First-principles data

TASK on r²SCAN+rVV10 geometries gives the short-circuited Ru(0001)/Pca2_1-ZrO2(111)/Ru(0001) heterostructure (6 cation planes thick, hcp Ru strained to fit the film, abrupt single-domain model, polarization counted from cubic fluorite, with 1/2 O added for each outermost cation at its top interface, at the top electrode) (remark: the same calculation in r2SCAN+rVV10 missed its lab check; includes any change in the interface's bonding) a change in the electron barrier on polarization switching (pointing away from the electrode minus toward it) of -0.10 eV. RPBE on r²SCAN+rVV10 geometries predicts that a short-circuited TiN(111)/Al0.67Sc0.33N(0001)/TiN(111) capacitor with a wurtzite film and Ti-terminated electrodes (8 cation planes thick, ordered alloy with zigzag chains of the rarer cation, rock-salt TiN strained to fit the film, single domain, with Y in place of all the outermost cations at its top interface, at the top electrode) (remark: the same calculation in r2SCAN+rVV10 missed its lab check; the electrode is strained by up to 5.6%; an interface reacted; carriers spilled into the film in r2SCAN+rVV10, so barriers and fields reflect a pinned band edge, not the interface; includes any change in the interface's bonding) has a change in the electron barrier on polarization switching (pointing away from the electrode minus toward it) of -1.62 eV. RPBE on r²SCAN+rVV10 geometries gives a short-circuited TiN(111)/HfO2(001)/TiN(111) capacitor with a polar Pca2_1 film and Ti-terminated electrodes (8 cation planes thick, rock-salt TiN strained to fit the film, abrupt single-domain model, polarization counted from cubic fluorite, with 1/2 O removed and 1/2 F added for each outermost cation at its top interface, at the bottom electrode) (remark: the same calculation in r2SCAN+rVV10 missed its lab check; includes any change in the interface's bonding) a change in the electron barrier on polarization switching (pointing away from the electrode minus toward it) of -0.20 eV. r²SCAN+rVV10 gives (0001)-oriented wurtzite-type Al0.86Sc0.14N between W-terminated WN(0001) electrodes at zero bias (8 cation planes thick, ordered alloy with zigzag chains of the rarer cation, NiAs-type WN strained to fit the film, abrupt single-domain model) (remark: this method missed its lab check; includes any change in the interface's bonding) a change in the electron barrier on polarization switching (pointing away from the electrode minus toward it) of -0.76 eV and an effective screening length of -0.026 Å.